Relaxed structures from a DFT study of B on Al's site next to a vacancy of Al in AlN (P63mc)

They can include metastable forms, forms that only their symmetry keeps from distorting, and reference structures, such as a clean host or a free molecule. Many lattices were held, and may come from another functional. Learned potentials proposed many of the starting structures, and made any amorphous part.

A supercell with the defect (34 Al, 1 B and 36 N atoms, charge -1, net moment 2 μB), relaxed in r2SCAN:
71
Lattice="-7.7678 -2.6908 -4.9789 7.7678 2.6908 -4.9789 4.6607 -8.0725 4.9789" pbc="T T T"
N -1.56 -0.895 -8.051
N 1.585 -0.891 -8.044
Al 0.012 -1.766 -7.497
N -1.557 -4.477 -5.611
N 1.578 -4.464 -5.575
N 4.654 -4.511 -5.568
N -3.105 -1.803 -5.613
N 0.037 -1.789 -5.572
N 3.237 -1.698 -5.509
N 4.633 0.694 -5.495
Al 1.56 -6.271 -4.973
Al 4.645 -6.316 -4.977
Al -3.11 -3.585 -5.002
Al 0.009 -3.586 -4.992
Al 3.138 -3.56 -4.974
Al -1.545 -0.922 -4.978
Al 1.582 -0.874 -4.971
Al 6.213 1.71 -4.967
B 4.599 -0.886 -4.942
N 4.638 -0.889 -3.281
N -4.64 -6.25 -3.062
N 1.546 -6.279 -3.084
N 4.654 -6.284 -3.071
N 7.785 -6.281 -3.064
N -1.552 -6.249 -3.059
N -3.11 -3.579 -3.126
N -0.014 -3.597 -3.072
N 3.108 -3.585 -3.092
N 6.208 -3.598 -3.075
N -1.574 -0.927 -3.074
N 1.549 -0.893 -3.09
N 7.766 -0.895 -2.889
Al 6.172 -1.79 -2.567
Al -3.104 -7.175 -2.488
Al -0.001 -7.16 -2.482
Al 3.09 -7.177 -2.477
Al 6.217 -7.171 -2.489
Al -4.623 -4.46 -2.462
Al 4.643 -4.489 -2.471
Al 7.775 -4.484 -2.482
Al -1.582 -4.439 -2.467
Al -3.108 -1.837 -2.451
Al 3.106 -1.789 -2.542
Al 9.351 -1.8 -2.525
Al 4.655 0.885 -2.546
Al 1.542 -4.481 -2.423
Al 0 -1.812 -2.432
N -1.536 -9.853 -0.574
N 3.114 -7.215 -0.578
N 6.207 -7.166 -0.591
N -0.022 -7.146 -0.578
N 1.697 -4.572 -0.609
N -2.016 -4.48 -0.572
N 4.69 -4.479 -0.574
N 7.782 -4.506 -0.58
N 10.842 -4.515 -0.579
N 3.129 -1.784 -0.635
N 0.002 -1.641 -0.613
Al 0.012 -8.96 -0.001
Al -1.59 -6.273 0.025
Al 1.562 -6.258 0.005
Al 4.645 -6.277 0.004
Al 7.772 -6.32 0.012
Al 3.088 -3.584 -0.008
Al 6.227 -3.581 0.001
Al 1.553 -0.92 -0.005
N 1.561 -6.293 1.913
N 4.653 -6.284 1.911
N 7.753 -6.27 1.906
Al 3.102 -7.207 2.502
Al 6.207 -7.183 2.509

A supercell with the defect (34 Al, 1 B and 36 N atoms, charge -1, net moment 2 μB), relaxed in HSE06:
71
Lattice="-7.7678 -2.6908 -4.9789 7.7678 2.6908 -4.9789 4.6607 -8.0725 4.9789" pbc="T T T"
N -1.56 -0.894 -8.054
N 1.588 -0.89 -8.045
Al 0.013 -1.75 -7.497
N -1.555 -4.475 -5.613
N 1.578 -4.46 -5.576
N 4.653 -4.512 -5.57
N -3.103 -1.802 -5.617
N 0.039 -1.79 -5.576
N 3.245 -1.691 -5.506
N 4.633 0.684 -5.494
Al 1.561 -6.269 -4.972
Al 4.645 -6.318 -4.98
Al -3.112 -3.583 -5.004
Al 0.011 -3.583 -4.984
Al 3.14 -3.557 -4.974
Al -1.543 -0.922 -4.978
Al 1.583 -0.872 -4.971
Al 6.223 1.707 -4.974
B 4.586 -0.88 -4.945
N 4.639 -0.888 -3.292
N 1.546 -6.276 -3.083
N 4.654 -6.284 -3.073
N 7.787 -6.28 -3.064
N -4.638 -6.247 -3.063
N -1.552 -6.248 -3.061
N -3.11 -3.578 -3.13
N -0.014 -3.596 -3.071
N 3.108 -3.584 -3.092
N 6.209 -3.598 -3.077
N -1.573 -0.928 -3.074
N 1.549 -0.891 -3.092
N 7.766 -0.897 -2.868
Al 6.157 -1.796 -2.561
Al 4.655 0.887 -2.55
Al -3.102 -7.175 -2.49
Al 0 -7.16 -2.484
Al 3.09 -7.175 -2.478
Al 6.219 -7.169 -2.492
Al -4.621 -4.457 -2.463
Al 4.641 -4.49 -2.471
Al 7.778 -4.484 -2.483
Al -1.582 -4.438 -2.476
Al -3.107 -1.837 -2.451
Al 3.105 -1.787 -2.545
Al 9.365 -1.807 -2.52
Al 1.542 -4.479 -2.415
Al 0.002 -1.81 -2.418
N -1.532 -9.848 -0.574
N 3.115 -7.216 -0.579
N 6.207 -7.164 -0.593
N -0.021 -7.144 -0.579
N 1.69 -4.567 -0.603
N -2.03 -4.483 -0.578
N 4.692 -4.477 -0.575
N 7.784 -4.505 -0.581
N 10.838 -4.514 -0.579
N 3.131 -1.782 -0.638
N 0.004 -1.654 -0.606
Al 0.014 -8.959 -0.003
Al -1.592 -6.28 0.022
Al 1.565 -6.253 0.001
Al 4.646 -6.276 0.002
Al 7.774 -6.321 0.01
Al 3.085 -3.584 -0.014
Al 6.228 -3.581 0
Al 1.545 -0.921 -0.014
N 1.563 -6.292 1.912
N 4.653 -6.284 1.91
N 7.754 -6.269 1.904
Al 3.104 -7.209 2.503
Al 6.207 -7.183 2.509

A supercell with the defect (34 Al, 1 B and 36 N atoms, charge -1, net moment 2 μB), relaxed in PBEsol:
71
Lattice="-7.7678 -2.6908 -4.9789 7.7678 2.6908 -4.9789 4.6607 -8.0725 4.9789" pbc="T T T"
N -1.561 -0.902 -8.049
N 1.585 -0.896 -8.041
Al 0.011 -1.786 -7.499
N -1.561 -4.478 -5.62
N 1.582 -4.468 -5.569
N 4.653 -4.517 -5.563
N -3.111 -1.802 -5.614
N 0.032 -1.791 -5.569
N 3.236 -1.691 -5.498
N 4.628 0.68 -5.492
Al 1.56 -6.273 -4.973
Al 4.643 -6.317 -4.973
Al -3.105 -3.585 -5
Al 0.003 -3.593 -5.003
Al 3.141 -3.555 -4.976
Al -1.551 -0.923 -4.982
Al 1.579 -0.875 -4.974
Al 6.195 1.696 -4.963
B 4.607 -0.901 -4.946
N 4.633 -0.891 -3.292
N 1.547 -6.28 -3.081
N 4.65 -6.287 -3.068
N 7.782 -6.282 -3.062
N -4.639 -6.249 -3.057
N -1.553 -6.246 -3.057
N -3.111 -3.578 -3.126
N -0.019 -3.602 -3.075
N 3.106 -3.587 -3.089
N 6.205 -3.602 -3.073
N -1.578 -0.928 -3.076
N 1.545 -0.893 -3.089
N 7.773 -0.902 -2.916
Al 6.182 -1.782 -2.59
Al -3.102 -7.173 -2.482
Al -0.005 -7.16 -2.481
Al 3.09 -7.182 -2.477
Al 6.214 -7.173 -2.489
Al 4.644 -4.489 -2.472
Al 7.769 -4.482 -2.48
Al -0.004 -1.815 -2.46
Al 3.111 -1.787 -2.546
Al 9.342 -1.795 -2.523
Al 4.65 0.876 -2.548
Al -4.619 -4.46 -2.449
Al 1.539 -4.478 -2.44
Al -1.588 -4.437 -2.429
Al -3.113 -1.839 -2.446
N -1.541 -9.86 -0.57
N 3.106 -7.209 -0.576
N 6.201 -7.165 -0.59
N -0.028 -7.141 -0.576
N 1.7 -4.566 -0.607
N -2.005 -4.464 -0.557
N 4.685 -4.479 -0.571
N 7.781 -4.509 -0.576
N 10.845 -4.531 -0.575
N 3.13 -1.783 -0.636
N 0.003 -1.638 -0.626
Al 0.008 -8.956 0.001
Al 1.552 -6.266 0.014
Al 4.642 -6.276 0.007
Al 7.771 -6.324 0.012
Al -1.598 -6.242 0.02
Al 3.101 -3.573 0.003
Al 6.227 -3.575 0.004
Al 1.566 -0.921 0.003
N 1.56 -6.294 1.918
N 4.651 -6.285 1.914
N 7.75 -6.27 1.909
Al 3.101 -7.209 2.503
Al 6.204 -7.184 2.509

A supercell with the defect (34 Al, 1 B and 36 N atoms, charge -1, net moment 2 μB), relaxed in RPBE:
71
Lattice="-7.7678 -2.6908 -4.9789 7.7678 2.6908 -4.9789 4.6607 -8.0725 4.9789" pbc="T T T"
N -1.561 -0.899 -8.049
N 1.586 -0.896 -8.041
Al 0.011 -1.784 -7.503
N -1.558 -4.477 -5.621
N 1.58 -4.466 -5.576
N 4.655 -4.514 -5.564
N -3.109 -1.803 -5.613
N 0.034 -1.792 -5.573
N 3.24 -1.694 -5.5
N 4.63 0.685 -5.492
Al 1.56 -6.27 -4.974
Al 4.644 -6.316 -4.974
Al -3.105 -3.587 -5.001
Al 0.006 -3.592 -4.999
Al 3.139 -3.557 -4.977
Al -1.547 -0.924 -4.982
Al 1.581 -0.876 -4.974
Al 6.198 1.699 -4.963
B 4.61 -0.894 -4.943
N 4.634 -0.89 -3.288
N 1.547 -6.277 -3.081
N 4.652 -6.286 -3.068
N 7.783 -6.282 -3.061
N -4.639 -6.249 -3.059
N -1.552 -6.245 -3.057
N -3.109 -3.579 -3.125
N -0.016 -3.602 -3.074
N 3.104 -3.588 -3.088
N 6.206 -3.601 -3.072
N -1.575 -0.928 -3.074
N 1.544 -0.895 -3.087
N 7.77 -0.899 -2.938
Al 6.181 -1.782 -2.589
Al -3.102 -7.172 -2.484
Al -0.004 -7.16 -2.481
Al 3.09 -7.18 -2.477
Al 6.215 -7.173 -2.489
Al -4.619 -4.461 -2.453
Al 4.643 -4.488 -2.472
Al 7.77 -4.483 -2.48
Al 3.11 -1.789 -2.545
Al 9.34 -1.795 -2.533
Al 4.651 0.878 -2.546
Al 1.538 -4.479 -2.427
Al -1.582 -4.436 -2.436
Al -3.111 -1.838 -2.447
Al -0.002 -1.818 -2.45
N -1.541 -9.862 -0.57
N 3.107 -7.21 -0.575
N 6.202 -7.165 -0.589
N -0.027 -7.143 -0.576
N 1.674 -4.556 -0.595
N -1.989 -4.458 -0.553
N 4.684 -4.479 -0.571
N 7.782 -4.508 -0.576
N 10.845 -4.528 -0.576
N 3.13 -1.785 -0.635
N 0.001 -1.66 -0.613
Al 0.009 -8.958 0.001
Al 1.554 -6.26 0.01
Al 4.643 -6.276 0.006
Al 7.772 -6.322 0.012
Al -1.592 -6.248 0.021
Al 3.091 -3.579 -0.001
Al 6.226 -3.575 0.002
Al 1.563 -0.925 0.002
N 1.56 -6.294 1.916
N 4.651 -6.284 1.914
N 7.75 -6.27 1.909
Al 3.101 -7.208 2.502
Al 6.204 -7.185 2.509
